Formula & Space group & Method & Formation energy [eV per atom] \\
\hline
monoclinic ordered Al$_{0.25}$In$_{0.25}$Ga$_{0.5}$As & Pm, No. 6 & DFT (PBEsol) & -0.3 \\